Calculated properties

Si-O bond breaking by H2O, with assistance from NH3, in the water-solvated Si(OH)F2-OSi(OH)3 cluster model of SiO2, 3 additional explicit H₂O, etchant at 1 mol L⁻¹, associative reaction path by LC-ωPBE-D3(BJ)/SMD//B3LYP-D4 (remark: this method missed its lab check; the change with temperature is unreliable) → log₁₀(k_TST/s⁻¹) per bond (80 °C, [etchant] = 1 M) 4.4
gaseous MoO2Cl(NH2), name: amidochlorodioxomolybdenum by binary-encounter-Bethe (BEB) theory on G0W0 levels//ωB97X-D3(BJ) (remark: not checked against measurements) → electron-impact total ionization cross section (TICS) at 100 eV 13.1 Å², electron-impact total ionization cross section (TICS) at 200 eV 10.9 Å², electron-impact total ionization cross section (TICS) at 500 eV 6.62 Å², electron-impact total ionization cross section (TICS) at 1000 eV 4.07 Å²
α-cristobalite SiO2(101) with 4.9 single silanols per nm², O atom (in C4H10GaO3; bonded to 2 O) of the adsorbed product of the step O-GaEt2* + O3 → O-GaEt(CH2CH2-OOOH)* (earlier: GaEt3 binds at O-H and loses Et as C2H6), coverage 0.61 per nm² by r2SCAN ΔSCF on r2SCAN+rVV10 geometries (remark: not checked against measurements; the product may have lower forms) → initial-state part of the O 1s shift (relative to O bonded to 2 O in gaseous O3) -4.63 eV
SiO2 on relaxed Si0.25Ge0.75(001), added F atom (bonded to 1 Ge at 1.76 Å; 0.2 Å into the amorphous SiO2 from the interface) at a Ge dangling bond (backed by two Si and one Ge) with added F (charge 0; 0.6 Å into the Si0.25Ge0.75 from the interface) in a stack by HSE06 ΔSCF (remark: atoms' shifts narrowly missed their lab check; one small model of the interface; the alloy is an ordered stand-in) → F 1s line position on the binding-energy scale (Si0.25Ge0.75 VBM at zero, calibrated to one measured line) 683.75 eV
In-N bond breaking by acid hydrolysis (H3O⁺, aqueous) in the InF2(H2O)-NHIn(OH)2(H2O) cluster model of InN, 1 M etchant, +3 explicit H2O, hydrolytic cleavage by B3LYP-D4/C-PCM (remark: this method missed its lab check; the metal has fewer neighbors than in many solids, so may react far more easily than its film; the metal may hold too few waters; ωB97M-V's barriers on metals are below measured ones; forms with a further bridge, which can be much lower, were left out) → ΔG(lower → upper point) at T = 25 °C using the barrier-determining pair from ωB97M-V 84.5 kJ mol⁻¹
the reaction Ru(hfac)2(CO)2* + O* → Ru(hfac)(CO)2* + CF3C(O)2CHC(CF3)O* on Ru(0001) precovered with 5.0 O per nm², 1.59 nm² cell, hfac: hexafluoroacetylacetonate by rev-vdW-DF2 (remark: this method missed its lab check on clean surfaces' barriers; only an estimate, as no saddle converged; the clean surface's cell may differ in width; the clean surface's value is doubtful; it binds differently on the clean surface) → transition-state destabilisation relative to the clean surface, both energies referenced to the gas (positive = less stable) 2.06 eV
cubic GaP, O on the P site adjacent to Mg on the Ga site, charge -1, spin 1/2, about Cs symmetry, nucleus: O with 2 Ga at 1.94 Å and 1 Mg at 2.00 Å, part of the defect, 2.89 Å from the atom with the most spin by HSE06 → ¹⁷O principal hyperfine coupling constant (smallest in magnitude) -119 MHz, ¹⁷O A-tensor eigenvalue of intermediate magnitude -119 MHz, ¹⁷O HFC principal value A_ii (greatest in magnitude) -145 MHz, core-polarisation term of the isotropic ¹⁷O HFCC 4.46 MHz
bixbyite Y2O3, O vacancy adjacent to Si on the Y site, charge -1, on the Y site with 6 O at 2.25 to 2.33 Å, atom: Y with 5 O at 2.14 to 2.38 Å, 2.4 Å from the defect by r2SCAN ΔSCF (remark: such values missed their lab check, which had only other elements) → Y 3d XPS chemical shift vs. the equivalent site in the defect-free crystal -0.48 eV, Y 3d binding energy minus its site-averaged value in the defect-free lattice -0.51 eV, Y 3d BE shift due to initial-state effects, relative to the same lattice site in the pristine bulk -0.17 eV, screening contribution to the Y 3d binding-energy shift with respect to the corresponding site in the pristine crystal -0.31 eV
V_Ga + H near the Al2SiO5/GaN(0001) interface, in the GaN, 3.5 Å away from interface 1 with Al2SiO5, gallium face (0001) by r²SCAN (remark: one site in one model; a metastable level in HSE06; the same calculation in HSE06 missed its lab check) → E_t − E_v (0/-1), GaN 0.86 eV
Ti diffusion along the coincidence interface of Cu(111) with two sheets of graphene, 12:13 surface unit cell match, twist angle 16.1°, graphene strain -1.5% and -1.5% by RPBE+D4 (remark: the same calculation in r2SCAN missed its lab check; an idealized interface; its electronic state is unsure; its dispersion energy is unsure) → total activation energy for diffusion along [-101] 1.54 eV, total activation energy for diffusion along [1-21] 1.54 eV, change in diffusion activation energy from bulk to boundary (direction of lowest activation energy) -0.86 eV, activation energy in the easiest direction minus the bulk value, plus the segregation energy -1.05 eV
otherwise H-terminated Si(110), band of the Si-H stretch of SiH2 bonded to Cl and Ge (the higher in wavenumber of 2 such; one mode per cell) at the reacting site after the step SiH2Cl2(g) → SiH2Cl* + Cl* (at two bonded surface atoms (bare Si and bare Ge)), simulation cell of 1.3 nm² by GGA-PBEsol (remark: the product may have lower forms) → mean bond distance of the stretching bonds 1.493 angstrom
SiC (F-43m), O on C's site at the C core of the 30° Shockley partial, Burgers vector 1/6⟨112⟩, line along ⟨110⟩, glide plane (111), core structure: glide set, with its core atoms paired along the line, one defect per 12.3 Å of line by HSE06 on r2SCAN geometries (remark: the same calculation in r2SCAN missed its lab check in Si) → E_b to the dislocation (E_b > 0 attractive), E_F − E_VBM = 0.53 eV 2.02 eV, E_b to the dislocation (E_b > 0 attractive), E_F − E_VBM = 2.23 eV 4.20 eV